First-principles data

| compound | space group | method | remark | E$_{form}$ [eV/atom] |
|---|---|---|---|---|
| C$_2$TiZr$_2$ | Immm, #71 | RPA@r²SCAN | - | -0.76 |
| Ni$_3$Ti$_2$ | Cmcm, #63 | PET-OMat-S (machine-learned potential) | - | -0.43 |
| RuIn3 | P42/mnm | r2SCAN meta-GGA | - | -0.24 |
| Cu$_3$LiTe$_4$Zr | P$\bar{4}$3m, #215 | AM05 | - | -0.42 |
| ordered Hg$_{0.4}$Zn$_{0.6}$Se$_{0.6}$Te$_{0.4}$ | R3m, #160 | r2SCAN meta-GGA | - | -0.47 |
| BiNiPd$_6$ | P4/mmm, #123 | HSE06 hybrid DFT | doubtful: it includes the strain energy of another functional's geometry | -0.29 |
| CoFeMnNi | I$\bar{4}$m2, #119 | DFT-LDA | doubtful: it includes the strain energy of another functional's geometry | 0.04 |
| CaPdSn2 | Pnma | r2SCAN meta-GGA | - | -0.64 |